Simulation summary

DFT (r2SCAN) predicts that Ca5(BO3)3F in #8 (remark: has imaginary modes) has a most imaginary phonon frequency of -26 cm-1, a highest lattice vibrational frequency of 1372 cm-1 and a highest LO phonon frequency at Γ of 1371 cm-1.
r2SCAN+U predicts that Sr3Mn2NbO9 in #164 (remark: has imaginary modes) has a most imaginary phonon frequency of -271 cm-1 and a highest lattice vibrational frequency of 860 cm-1.
r2SCAN+rVV10 gives B2 CaTe (remark: has imaginary modes) a most imaginary phonon frequency of -94 cm-1.
DFT (r2SCAN) gives β-cristobalite SiO2 in #227 (remark: has imaginary modes) a most imaginary phonon frequency of -88 cm-1, a highest lattice vibrational frequency of 1291 cm-1 and a highest LO phonon frequency at Γ of 1291 cm-1.
DFT (r2SCAN) gives tetragonal Mo2B in #140 (remark: has imaginary modes) a most imaginary phonon frequency of -140 cm-1 and a highest lattice vibrational frequency of 575 cm-1.
DFT (r2SCAN) predicts that Zr6Ir7Ga16 in Fm-3m (remark: has imaginary modes) has a most imaginary phonon frequency of -59 cm-1 and a highest lattice vibrational frequency of 272 cm-1.
DFT (r2SCAN) predicts that Hf2Pt3 in #139 (remark: has imaginary modes) has a most imaginary phonon frequency of -31 cm-1 and a highest lattice vibrational frequency of 177 cm-1.
DFT (r2SCAN) gives YF3 in P63/mmc (remark: has imaginary modes) a most imaginary phonon frequency of -142 cm-1, a highest lattice vibrational frequency of 511 cm-1 and a highest LO phonon frequency at Γ of 509 cm-1.
DFT (r2SCAN) predicts that HfTiO4 in #65 (remark: has imaginary modes) has a most imaginary phonon frequency of -173 cm-1 and a highest lattice vibrational frequency of 828 cm-1.
r2SCAN+rVV10 predicts that CaSnSiS4 in #11 (remark: has imaginary modes) has a most imaginary phonon frequency of -74 cm-1, a highest lattice vibrational frequency of 591 cm-1 and a highest LO phonon frequency at Γ of 591 cm-1.
DFT (r2SCAN) predicts that CuVF6 in #139 (remark: has imaginary modes) has a most imaginary phonon frequency of -77 cm-1.
DFT (r2SCAN) gives Bi2Te2O7 in #12 (remark: has imaginary modes) a most imaginary phonon frequency of -64 cm-1, a highest lattice vibrational frequency of 746 cm-1 and a highest LO phonon frequency at Γ of 746 cm-1.